First-principles data

DFT-r2SCAN gives LuRh2Ge2 in I4/mmm a density of 10.28 g/cm³, an energy above competing phases of 25 meV/atom, a cohesive energy of 5.47 eV/atom and a states at Fermi level of 0.45 per eV per atom.

DFT-PBEsol gives CsCl-type HoZn a phonon-limited resistivity at 300 K along the best direction of 70.81 μΩ cm, a ratio of the highest to the lowest resistivity by direction of 1.00, a phonon-limited resistivity at 77 K by Ziman's formula of 14.13 μΩ cm, a rise of the phonon-limited resistivity with temperature at 300 K of 0.346 % per K, a Drude lifetime of the electrons at 300 K of 4.0 fs and a plasma energy in PBEsol of 4.15 eV.